Simulation summary

| compound | symmetry | case | functional | remark | result | experiment |
|---|---|---|---|---|---|---|
| LaSnSbO6 | P312 | - | Boltzmann equation in r2SCAN | - | r2SCAN BTE coherent share of κ_lat at 300 K 2.00 %; anisotropy factor κ_lat(max)/κ_lat(min) at T = 300 K from the BTE with the r2SCAN meta-GGA 1.47; lowest directional κ_L at 300 K (r2SCAN, phonon BTE) 6.41 W/(m K); mean phonon Γ/ω at 300 K (r2SCAN BTE) 1.00 %; directionally averaged lattice contribution to the thermal conductivity at 300 K (DFT, r2SCAN) 8.41 W/(m K) | - |
| Ga2TeS2 | I41md | - | DD-RSH-CAM with spin-orbit coupling | - | calculated band gap E_g 3.47 eV | - |
| As2S3O12 | P21/c | - | BSE on r2SCAN | - | linear dichroism in O K-edge XAS 5.03 Mb; E_CBM − E_peak for the first O K-edge XANES peak (BSE) 3.4 eV | - |
| Nb2V2C3 | C2/m | (101) face | DFT (r2SCAN) | - | WF 3.61 eV | - |
| Li3Sr3Zn | Imm2 | - | G0W0@r2SCAN | - | inelastic lifetime τ of 2 eV electrons in the G0W0 approximation 2.38 fs; inelastic mean free path of electrons at 2 eV from one-shot GW 0.9 nm; inelastic mean free path of electrons at 5 eV from one-shot GW 0.2 nm; hot-hole lifetime at 2 eV (G0W0) 1.6 fs; G0W0 hole inelastic mean free path at 2 eV 0.7 nm | - |
| EuGd2Te4 | Pnma | - | DFT (r2SCAN) | the magnetic order is undecided | magnetization M 0.00 μB/atom | - |
| SnGe4Te4Se | R3m | temperature: 300 | DFT (PBEsol) | - | c-axis lattice thermal conductivity at 300 K (BTE, PBEsol) 1.95 W/(m K) | - |
| orthorhombic-II HfO2 | - | - | DFT (r2SCAN) | - | formation enthalpy -3.69 eV atom⁻¹ | HfO2 (phase not stated): formation enthalpy = -1113.7 kJ/mol |
| Nd3Mg4Ge | I4/mcm | - | DFT (r2SCAN) | - | V/N 27.5 Å³/atom | - |
| HfCuSi | Pnma | - | DFT (r2SCAN) | - | shear modulus 95 GPa; modulus of elasticity in tension 239 GPa | - |
| Pt5InP | P4/mmm | (112) face | DFT (r2SCAN) | - | surface energy γ 1.43 J/m2 | - |
| Zr2BS | R-3m | - | DFT (r2SCAN) | - | spin polarization of the current (negative for minority spin) 0.00 %; lowest plasma frequency ω_p along any direction 2.91 eV; ω_p (maximum over directions) 5.67 eV; resistivity–mean free path product 14.4 10⁻¹⁶ Ω m²; resistivity–mean free path product along the most favorable axis 10.9 10⁻¹⁶ Ω m²; ρλ figure of merit along the least favorable axis 39.9 10⁻¹⁶ Ω m² | - |
| MgCdSeS | P3m1 | temperature: 300, mass of: Cd, mass: 200.6 | Boltzmann equation in r2SCAN+rVV10, with Cd's mass set to 200.6 | - | relative coherence contribution to the lattice thermal conductivity at 300 K (BTE, r2SCAN, one element's mass changed) 0.87 %; four-phonon contribution to the total scattering rate of heat-carrying phonons at 300 K with one element's mass modified (BTE, r2SCAN) 20.6 %; phonon mean free path at 50% cumulative lattice thermal conductivity at 300 K (BTE, r2SCAN, one element's mass changed) 29.7 nm; a-axis lattice thermal conductivity κ_lat at 300 K with mass substitution on one element (r2SCAN, phonon BTE) 8.84 W/(m K); b-axis lattice thermal conductivity at 300 K (BTE, r2SCAN) with the atomic mass of one element changed 8.84 W/(m K); r²SCAN Boltzmann transport lattice thermal conductivity κ_lat along c at 300 K with an artificial mass for one element 5.77 W/(m K) | - |
| Cd3Mn2Te5 | I-4m2 | (101) surface | DFT (r2SCAN) | - | surface energy γ 0.37 J/m2 | - |
| MgCd2Te3 | Imm2 | - | hybrid DFT (HSE06) | - | magnetization M 0.00 μB/atom | - |
| α-quartz-type BPO4 | - | - | DFT (r2SCAN) | - | phononic thermal conductivity κ_ph parallel to the crystallographic a axis at 300 K from the BTE at the r2SCAN level 9.96 W/(m K); b-axis lattice thermal conductivity at 300 K from the Boltzmann transport equation with r2SCAN 9.96 W/(m K); c-axis phonon thermal conductivity κ_ph at T = 300 K (Boltzmann transport equation, r²SCAN meta-GGA) 21.67 W/(m K); Λ_50 at 300 K (phonon BTE, r2SCAN) 31.7 nm; isotopically pure average lattice thermal conductivity at 300 K (r2SCAN, BTE) 13.92 W/(m K); 4ph scattering rate Γ_4ph normalised by the total rate for heat-carrying modes at 300 K (BTE with r2SCAN force constants) 15.4 % | - |
| MgZn4O5 | C2/m | - | lattice dynamics at Γ (perturbation theory in HSE06, with r2SCAN's k-mesh correction) | - | frequency of the lowest Γ-point optical mode 128 1/cm; maximum phonon frequency ω_max at the Gamma point (no NAC) 540 1/cm | - |
| Ba7In3O2 | Cmmm | - | r2SCAN+rVV10, for the best-conducting or the mean polarisation | above a zero of ε1 at 0.45 eV that is too damped to count | energy of the first plasmon for the polarisation of highest conductivity or averaged over polarisations 6.15 eV | - |
| CaAl2Ge2 | P-3m1 | - | DFT (r2SCAN) | - | spin polarization of the current (negative for minority spin) 0.00 %; lowest plasma frequency ω_p along any direction 0.56 eV; ω_p (maximum over directions) 1.03 eV; resistivity–mean free path product 225.7 10⁻¹⁶ Ω m²; resistivity–mean free path product along the most favorable axis 178.2 10⁻¹⁶ Ω m²; ρλ figure of merit along the least favorable axis 483.1 10⁻¹⁶ Ω m² | - |
| Be2C | Fm-3m | - | strained cells' levels (r2SCAN, without spin-orbit coupling) | - | electron DP constant 6.4 eV | - |
| Tl3TaSe4 | I-43m | (110) face | r2SCAN+rVV10 | - | surface energy γ 0.26 J/m2 | - |
| SrPbTi2O6 | Amm2 | - | Meep, on r2SCAN with the gap of HSE06 | - | metalens zone efficiency at 633 nm 50.7 % | - |
| NiGe(BO3)2 | R-3 | (10-14) surface | r2SCAN+U | - | surface energy γ 0.97 J/m2 | - |
| BaPtZn2 | Cmcm | - | the Boltzmann equation for a metal (r2SCAN, scaled by Ziman's formula, with PBEsol's spin-orbit correction) | - | r2SCAN Ziman electron-phonon resistivity at 77 K, SOC-corrected where applicable 8.12 uOhm cm | - |
| CoNi3Si8 | Pm-3m | (100) face, spin-restricted | DFT (r2SCAN) | - | surface energy γ 1.95 J/m2 | - |
| Mg2HgS3 | Cmc21 | temperature: 600, bands: hse06, carriers: electrons, doping: 19 | phonons at Γ and the response to a field (r2SCAN+rVV10) | - | static relative permittivity supplied to AMSET 9.0; effective energy of the polar optical phonons 30 meV | - |
| Sc6Ni2N | P21/c | (10-2) face, spin-restricted | DFT (r2SCAN) | - | WF 3.50 eV | - |
| LuCo3Be2 | P6/mmm | - | DFT (r2SCAN) | - | magnetization M 0.60 μB/atom | - |
| clausthalite (PbSe) | - | - | r2SCAN+rVV10 | - | ρ 8.21 g/cc; energy above the convex hull of competing phases -358 meV atom⁻¹; crystal binding energy relative to isolated atoms 3.57 eV atom⁻¹ | density = 8.1 g/cm³ (300 K), cohesive energy = 523 kJ/mol (heats of formation) |
| ErZnAsO | P4/nmm | - | DD-r2SCANH | 4f levels left out | calculated band gap E_g 2.04 eV | - |
| BaMgF4 | Cmc21 | - | HSEsol | - | magnetization M 0.00 μB/atom | - |
| Hf2Sn | Pnma | - | DFT (r2SCAN) | - | V/N 21.5 Å³/atom | - |